First-principles data

formula  system  method  quadrupole coupling eQVzz/h of ²⁷Al [MHz]  field-gradient asymmetry η  net spin on the atom (in its Voronoi cell) [electrons]  net s spin on the atom (in its PAW sphere) [electrons]  net p spin on the atom (in its PAW sphere) [electrons]  net d spin on the atom (in its PAW sphere) [electrons]
AlN  substitutional Cr on the Al site, charge +1, spin 1, about C3v symmetry, nucleus: Al with 4 N at 1.87 to 1.94 Å, 3.07 Å from the atom with the most spin, mean of 3 alike  HSE06 hybrid DFT  6.37  0.15  0.005  0.002  0.003  0.001